Simulation summary

[r2SCAN+rVV10] defect chalcopyrite zinc aluminum telluride(110) slab, a half-occupied layer of AlTe2 termination above Te, from the bulk band edges: ionization potential = 6.00 eV
[r2SCAN] In3P2O8(100) slab (I-43d, No. 220), 0.5 In (out of 3 In) termination above a half-occupied layer of O, P, 2 O, 2.5 In (out of 3 In) and 2 O, from the bulk band edges: ionization potential = 6.67 eV
[r2SCAN] SrZrB2O6(01-12) slab (R-3, No. 148), O termination above B, O, O and SrZr, from the bulk band edges: ionization potential = 7.66 eV
[r2SCAN] Ru2BiO6(0001) slab (P-31m, No. 162), a half-occupied layer of Bi termination above 3 O, from the bulk band edges: ionization potential = 4.28 eV
[r2SCAN] Ca2O5S(20-1) slab (C2/m, No. 12), 2 O termination above S, from the bulk band edges: ionization potential = 4.82 eV
[r2SCAN] Zn2La2SbAsO2(001) slab (P4mm, No. 99), a half-occupied layer of Sb termination above La, from the bulk band edges: ionization potential = 5.23 eV
[HSE06] SnBi4Te7(0001) slab (P-3m1, No. 164), Te termination above Bi, Te and Sn, from the bulk band edges: ionization potential = 5.18 eV
[HSE06] Hf2ON2(112) slab (I4/mmm, No. 139), Hf termination above ON2, from the bulk band edges: ionization potential = 3.17 eV
[HSE06] Bi2GeS4 (Pnma), (001) surface, ending in 2 S over Ge, from the bulk band edges: ionization potential = 6.35 eV
[r2SCAN+rVV10] SrCuPS4 (I-4), (112) surface, ending in S over 2 S, from the bulk band edges: ionization potential = 5.21 eV
[r2SCAN] IrSnCuS4(100) slab (Imma, No. 74), a half-occupied layer of Sn termination above S, from the bulk band edges: ionization potential = 5.23 eV
[HSE06] GaAlO3 (R32), (01-12) surface, ending in 2 O over GaAl, from the bulk band edges: ionization potential = 7.93 eV
[HSE06] ordered Ba0.8Sr0.2F2(120) slab (I4/m, No. 87), Ba4SrF10 termination above Ba4SrF10, from the bulk band edges: ionization potential = 8.20 eV
[r2SCAN] GaAl3P4 (P-43m), (100) surface, ending in Al (out of GaAl) over 2 P, from the bulk band edges: ionization potential = 5.58 eV
[r2SCAN] Ru2Ge3(102) slab (P-4c2, No. 116), Ge termination above Ge and 2 Ru, from the bulk band edges: ionization potential = 4.29 eV
[r2SCAN] CaMg3(CO3)4 (R32), (11-23) surface, ending in O over 2 O, O and Ca, from the bulk band edges: ionization potential = 6.95 eV
[r2SCAN] MgGa2SiN4 (I-42m), (110) surface, ending in N over 2 Ga, from the bulk band edges: ionization potential = 6.54 eV
[HSE06] rock-salt terbium mononitride(311) slab, a half-occupied layer of Tb termination above N, from the bulk band edges (remark: 4f levels left out): ionization potential = 2.69 eV
[r2SCAN] GaLi3Cs2O4(010) slab (Ibam, No. 72), Li termination above Cs, from the bulk band edges: ionization potential = 2.87 eV
[HSE06] IrNbS4(001) slab (Pmn2_1, No. 31), 2 S termination above 2 S and Nb2Ir2, from the bulk band edges: ionization potential = 6.18 eV
[HSE06] ordered Mg0.75Zn0.25O(211) slab (P-43m, No. 215), a half-occupied layer of Mg2O2 termination above MgZnO2, from the bulk band edges: ionization potential = 6.94 eV
[r2SCAN+rVV10] Sr2CaSnTe4 (P2/m), (10-1) surface, ending in SrCaTe2 over SrSnTe2, from the bulk band edges: ionization potential = 4.26 eV
[r2SCAN+rVV10] AuIn5Te8 (C2), (001) surface, ending in Te over AuIn, from the bulk band edges: ionization potential = 5.32 eV
[r2SCAN+rVV10] ordered CuIn0.5Ga0.5TeSe(11-1) slab (C2, No. 5), Cu termination above Te, from the bulk band edges: ionization potential = 4.82 eV